{"formula": "AgPt4Cd3", "sg": "I4/mmm", "xc": "optB88-vdW", "average DOS within approximately ±0.2 eV of the Fermi level [states/eV per atom]": 0.303}
{"formula": "Mg4Si3GeN8", "sg": "P1", "case": "-1.2% uniaxial strain along [010]", "xc": "HSE06", "calculated Eg [eV]": 5.22}
{"formula": "RbCsGeCl4", "sg": "I4mm", "case": "+2% uniaxial strain along [110]", "xc": "r2SCAN", "remark": "doubtful: two programs disagree under PBEsol", "lowest zone-center optical phonon frequency (negative if imaginary) [1/cm]": -123.9}
{"formula": "RhIr2V", "sg": "P4/mmm", "case": "+2% biaxial strain in the (110) plane, other dimensions held", "xc": "r2SCAN", "mean nearest-neighbour (NN) spacing [Å]": 2.693, "smallest first-neighbour distance of vanadium [Å]": 2.693, "maximum first-shell V–neighbour separation r_max [Å]": 2.747}